DFT results

orthorhombic LaIBr2 [Cmcm] was studied in HSE06, where its calculated band gap equals 3.14 eV.
BaPd3Sn2 [P6mm] was studied in r²SCAN (remark: metallic, and in good metals electrons carry most of the heat), where its bulk over shear modulus equals 3.18, its longitudinal sound speed equals 3.77 km/s, its transverse sound speed equals 1.78 km/s, its mean sound speed equals 2.00 km/s, its Debye temperature equals 211 K and its minimum lattice thermal conductivity equals 0.51 W/(m K).
Y3Ir [Cmcm] was studied in r²SCAN, where its net moment equals 0.09 μB/atom.
Within r²SCAN, tetragonal CaPd2Ag [P4/mmm] is found to have a volume of 17.7 Å³/atom.
triclinic C8H12N6O3 [P-1] was studied in r2SCAN+rVV10, where its energy above hull equals 154 meV/atom, its cohesive energy equals 4.70 eV/atom and its density equals 1.59 g/cm³.
Within r2SCAN+rVV10, cubic NaAu3HfTe4 [P-43m] is found to have a mean Bader charge (Na) of 0.83 e, a mean Bader charge (Au) of -0.34 e, a mean Bader charge (Hf) of 1.76 e and a mean Bader charge (Te) of -0.39 e.
tetragonal FeRuIr6 [P4/mmm] was studied in r²SCAN, where its net moment equals 0.00 μB/atom.
SrCaFe(PO4)2 [P-1] was studied in r2SCAN+U, where its mean Bader basin volume (Sr) equals 17.3 Å³, its mean Bader basin volume (Ca) equals 11.7 Å³, its mean Bader basin volume (Fe) equals 10.2 Å³, its mean Bader basin volume (P) equals 2.8 Å³ and its mean Bader basin volume (O) equals 15.0 Å³.
Within r²SCAN, orthorhombic Y2TiO5 [Pnma] is found to have a mean Bader basin volume (Y) of 12.4 Å³, a mean Bader basin volume (Ti) of 7.6 Å³ and a mean Bader basin volume (O) of 14.9 Å³.
Within r²SCAN, La2NiPt3As4 [P-4m2] is found to have a unscreened plasma energy of free electrons of 3.74 eV, a least unscreened plasma energy over polarisations of 2.51 eV, a lowest plasmon of 15.38 eV, a sunlight absorbed by an opaque piece of 47 %, a daylight through a 10 nm film of 30 % and a width of hyperbolic range of 0.00 eV.
Within r²SCAN, CaLu2 [Fd-3m] is found to have a plasma frequency of 2.42 eV, a rms Fermi velocity of 2.47 ×10⁵ m/s, a resistivity times mean free path of 22.4 ×10⁻¹⁶ Ω m² and a spin polarisation of current of -30 %.
monoclinic Ba2Mo3O10 [C2/m] was studied in r2SCAN+U, where its log moment slope with log volume equals 0.41 and its hydrostatic bulk modulus equals 100 GPa.
orthorhombic ScNbO4 [Cmmm] was studied in r²SCAN, where its bulk over shear modulus equals 2.07, its longitudinal sound speed equals 8.42 km/s, its transverse sound speed equals 4.56 km/s, its mean sound speed equals 5.09 km/s, its Debye temperature equals 664 K and its minimum lattice thermal conductivity equals 1.9 W/(m K).
Within r²SCAN, cubic V6InSb [Pm-3] is found to have an electrons per atom (filled shells, V 3d) of 4.0, a band centre from the Fermi level (filled shells, V 3d) of -1.63 eV, an electrons per atom (filled shells, In 5s) of 1.2, a band centre from the Fermi level (filled shells, In 5s) of -6.82 eV, an electrons per atom (filled shells, In 5p) of 2.9 and a band centre from the Fermi level (filled shells, In 5p) of -2.76 eV.
orthorhombic PbS3O10 [Pbcn] was studied in r2SCAN shifted to the HSE06 gap+SOC, where its refractive index at 589 nm (along a) equals 1.73, its refractive index at 589 nm (along b) equals 1.74 and its refractive index at 589 nm (along c) equals 1.74.
orthorhombic SrYNi2Ge4 [Amm2] was studied in r²SCAN, where its wavelength (dip in reflectance) equals 460 nm and its reflectance (dip in reflectance) equals 40 %.